crystal, symmetry, functional, result
monoclinic MnK2CsCl6, P2_1/c, r²SCAN+U+rVV10, on-site magnetic moment m_Mn 3.79 Bohr magnetons
tetragonal Ga2VTa2, P4/mbm, r²SCAN, average Ta Bader charge 0.77 e; average V Bader charge 0.71 e; average Ga Bader charge -1.13 e
monoclinic VTaLi4O6, C2, r²SCAN+U, average Li Bader charge 0.90 e; average Ta Bader charge 2.94 e; average V Bader charge 1.90 e; average O Bader charge -1.41 e
Hf4GaAsN2, P-6m2, r²SCAN, V/N 15.3 Å³ per atom